Simulation summary

| Crystal | Space group | Case | Functional | Remark | Result |
|---|---|---|---|---|---|
| LaAuZn3 | Cmcm | (110) surface, ending in Au over La | r2SCAN | - | surface energy 0.96 J m⁻² |
| X2-Lu2SiO5 | C2/c | Zr on Lu's site, site 8f at 0.14 0.12 0.84 | r²SCAN with HSE06 band edges | - | emission FWHM at 300 K for hole capture in charge state 0 0.74 eV |
| In₂MoO₆ | No. 136 | (101)-oriented surface, top layer InO, then O | r2SCAN | - | surface energy 0.88 J m⁻² |
| pyrochlore Ca₂Ru₂O₇ | - | neutral vacancy on the Ca sublattice, calcium-rich environment | r2SCAN | - | ΔEf 9.21 eV |
| SrMgPdSn₂ | No. 129 | (101)-oriented surface, top layer Sr, then MgSn | r2SCAN | - | shift of the outer Sr atoms toward the vacuum, relative to the slab midplane -0.34 Å |
| Sr2CdAs2 | Cmc21 | (010) surface, ending in Sr over As and Cd | r²SCAN+rVV10 | - | surface energy 0.89 J m⁻² |
| 3R-MoSeS | No. 160 | substitutional Re on the Mo site, growth conditions giving the lowest defect formation energy | r²SCAN+rVV10 with HSE06 band edges | - | formation energy with the Fermi level at midgap 0.70 eV |
| wurtzite BeO | P63mc | B on Be's site next to interstitial H | HSE06 | B_Be–H_i(-4) may not be converged; B_Be(-4) can rearrange into a lower defect; B_Be(-4) may not be converged | binding energy of the complex (Fermi energy at the conduction band edge, positive = bound) -0.18 eV |
| BaZrO₃ | No. 167 | substitutional Cl on the O site | r²SCAN with HSE06 band edges | further charges may be stable | E(+/0) - E_VBM 4.70 eV; E_CBM - E(+/0) 0.00 eV |
| ZnAu2F8 | P21/c | (001) surface, ending in F over F and Au, from the bulk band edges | r2SCAN | - | valence band maximum below the vacuum level 9.26 eV |
| C₄H₂₀MnN₄Te₂ | No. 15 | neutral vacancy on the Te sublattice, tellurium-rich environment | r²SCAN+rVV10 | - | formation energy before geometry optimization 1.42 eV; variation of the total magnetic moment 0.0 μB |
| Zr₅S₈ | No. 166 | (01-12)-oriented surface, top layer Zr₃S₄, then Zr₂S₄ and, on the other side, top layer Zr₂S₄, then Zr₃S₄ | r2SCAN | - | surface energy γ̄ (mean of top and bottom surfaces) 0.60 J m⁻²; average tensile surface stress (τ11 + τ22)/2 1.0 N/m |
| KTb2CuS4 | Cmcm | (001) surface, ending in half a plane of KCuS over S, from the bulk band edges | HSE06 | 4f levels left out | electron affinity 3.41 eV |
| Pb4Zr3TiO12 | Pm | (010) surface, ending in half a plane of O over PbZrO, from the bulk band edges | r2SCAN | - | valence band maximum below the vacuum level 6.42 eV |
| Ag₂ZnSiS₄ | No. 7 | Si antisite on the Zn site | r²SCAN with HSE06 band edges | further charges may be stable | zero-phonon transition energy for hole capture by the q = +1 defect 1.77 eV; Franck–Condon relaxation energy on hole trapping by the +1 charge state 0.82 eV; mean phonon energy Eph for capture of a hole by the +1 charge state 33 meV; lower limit of the Huang-Rhys parameter for hole capture at q = +1 25.3; crossing-point barrier for nonradiative multiphonon hole capture by the center in charge state +1 0.27 eV; peak photon energy emitted if hole capture by the +1 charge state is radiative 0.95 eV |
| MgBeO₂ | No. 33 | substitutional Li on the Mg site | r²SCAN with HSE06 band edges | further charges may be stable | number of unpaired electrons (q = 0) 1; number of unpaired electrons (q = -1) 0.00 |
| Ag₃CuIn₄Te₈ | No. 81 | neutral vacancy on the Cu sublattice, copper-rich environment | r²SCAN+rVV10 | - | ΔEf 0.28 eV |
| Gd₃Ir | No. 62 | (001)-oriented surface, top layer 2 Gd, then Gd | r2SCAN | - | work function Φ 2.80 eV |
| anatase (TiO₂) | - | substitutional F on the O site complexed with substitutional F on the O site | r2SCAN | - | lowest energy found relative to the nearest-neighbour configuration for defects 3.73 Å apart in charge state +2 -0.03 eV; lowest energy found relative to the nearest-neighbour configuration for defects 3.78 Å apart in charge state +2 -0.03 eV; lowest energy found relative to the nearest-neighbour configuration for defects 3.97 Å apart in charge state +2 0.31 eV; lowest energy found relative to the nearest-neighbour configuration for defects 4.51 Å apart in charge state +2 -0.03 eV |
| Cu₂ZnGeTe₄ | No. 121 | (112)-oriented surface, top layer Cu₂ZnGe, then 2 Te | r²SCAN+rVV10 | - | work function Φ 4.46 eV |
| (GaₓRh₁₋ₓ)₂Se₃ (x = 0.75) | No. 9 | random mixed crystal | r2SCAN | The cell didn't keep the structure that is given, since its atoms moved up to 1.0 Å from their sites, so its values are those of a distorted form | V/N 24.5 Å³ per atom |
| Sr₃VMnO₇ | No. 139 | random mixed crystal | r²SCAN+U | - | mean magnitude of ms(V) inside atomic spheres 0.14 μB; mean magnitude of ms(Mn) inside atomic spheres 3.10 μB |
| Al₂SiTe | No. 122 | substitutional F on the Te site | r²SCAN+rVV10 with HSE06 band edges | further charges may be stable | zero-phonon transition energy for hole capture by the q = -1 defect 0.94 eV; Franck–Condon relaxation energy on hole trapping by the -1 charge state 0.62 eV; mean phonon energy Eph for capture of a hole by the -1 charge state 13 meV; lower limit of the Huang-Rhys parameter for hole capture at q = -1 48.6; crossing-point barrier for nonradiative multiphonon hole capture by the center in charge state -1 0.04 eV |
| monoclinic Ga₂O₃ | - | substitutional Be on the Ga site complexed with substitutional Ti on the Ga site | HSE06 | - | binding energy of the complex (Fermi energy at mid-gap, positive = bound) 0.62 eV; binding energy of the complex (Fermi energy at the conduction band edge, positive = bound) 0.08 eV; binding energy of the complex (neutral defects, positive = bound) 2.95 eV |